DFT results

[HSE06 on r2SCAN+rVV10 geometries] Y–Ge co-doped polar o-phase Hf₀.₅Zr₀.₅O₂ (Pca2_1) with Y on 6.25% and Ge on 3.12% of cation sites, compensated by vacancies on 1.56% of O sites, zero stress, one Zr₁₅Hf₁₄Y₂GeO₆₃ SQS supercell, coherent switching path through the t-phase: calculated band gap (at the transition state) = 5.22 eV
[r2SCAN+rVV10] perovskite-type SrTiO₃ co-doped on the Ti sublattice with 1 Ga and 1 Nb per 8 formula units, lowest-energy configuration found, zero stress, space group P1, pseudocubic axes with a ≤ b ≤ c (remark: not checked against measurements; the cell is polar, so this may be a frozen ferroelectric's response; omits the quantum motion that keeps real SrTiO3 non-polar; includes local shifts around the defects): ionic polarization from formal charges = 5.9 μC/cm²
[PBE0-D3(BJ)//ωB97X-D3(BJ)] SnH₂⁺ (weakly bound cluster of fragments) + CF₃ + 2e⁻ product channel of electron collisions with SnH₂(CF₃) in the gas phase (remark: not checked against measurements): thermochemical threshold energy at 0 K = 9.37 eV
[ωB97X-D3(BJ)] gaseous AlOCl, name: chlorooxoaluminium: Al-O distance = 1.590 Å, Al-Cl distance = 2.054 Å, Cl-Al-O angle = 180 degrees